Computed values

* Al₈C₃SiGe₂ (Cm): DFT-PBE density 3.108 g/cm³, mean distance to the nearest neighbour 2.165 Å, lattice constant a 19.05 Å, lattice constant b 3.167 Å, lattice constant c 7.569 Å, β of the conventional cell 95.75 °
* Ni₃Zn₂Ga (P4/mmm), (110) slab, 7.9 Å thick film: DFT (LDA) work function 4.88 eV
* CdZn3S2Se2 (P3m1): DFT-PBEsol shear modulus (Hill average) 25.10 GPa, Young's modulus (Hill average) 66.76 GPa, elastic constant C11 97.84 GPa, elastic constant C12 49.52 GPa
* Zr3TiPt4Si4 (Pm), Ni substituting for Pt (site 4 of 4), 1 in 8: DFT-PBEsol (remark: doubtful: the average over energy may be far from the value at the Fermi level itself, and can even change the other way) density of states within about 0.4 eV of the Fermi level 0.357 states/eV per atom
* AlN, (112̄0) slab, 9.4 Å thick film: DFT-PBE calculated band gap 2.96 eV [experiment: bulk AlN (wurtzite, P63mc): band gap = 6.2 eV (300 K, direct)]
* LaCoSi (P4/nmm), (100) slab, 4.0 Å thick film: DFT-r2SCAN ionization potential 3.01 eV
* Ta2O5 (Pmmn), (010) surface, 19.5 Å film: vdW-DF (remark: doubtful: it includes the strain energy of another functional's geometry) surface energy 0.62 J/m²
* B3P2N (Cmc21): DFT-PBE mean electron mass 0.37 electron masses
* ordered Hf₀.₅Ti₀.₅Si₂ (F222), (110) slab, 8.5 Å thick film: DFT-PBE (remark: doubtful: it includes the strain energy of another functional's geometry) surface energy 2.16 J/m²
* GdScSi₂ (Amm2), neutral Si vacancy (site 1 of 2), 28-atom host supercell: DFT-r2SCAN density of states within about 0.4 eV of the Fermi level 0.541 states/eV per atom, spin polarisation near the Fermi level -3.01 %, net spin moment of the cell 54.2 μB, largest spin moment on one atom 7.194 μB
* layered hexagonal ScN, (112̄0) slab, 9.2 Å thick film: DFT-PBEsol electron affinity 2.32 eV
* ScInGa₂O₆ (R3): DFT-PBE bulk modulus 163 GPa
* Cd₂SnO₄ (Pbam), (010) slab, 10.0 Å thick film: DFT (LDA) (remark: doubtful: it includes the strain energy of another functional's geometry) surface energy 1.09 J/m²
* Ga₂AlAsSb₂ (Imm2): PET-MAD-S 1.6+D3(BJ) (machine-learned potential) bulk modulus 58 GPa
* ordered PtGe₀.₅Si₀.₅ (Pm), neutral Si antisite on the Ge site (site 2 of 4), 32-atom host supercell: DFT-r2SCAN density of states within about 0.4 eV of the Fermi level 0.246 states/eV per atom
* Ga₂Al₂NAs₂P (Pm): DFT-PBE energy of mixing from Ga2Al2NP3 and Ga2Al2NAs3 in the Pm structure -1.024 meV/atom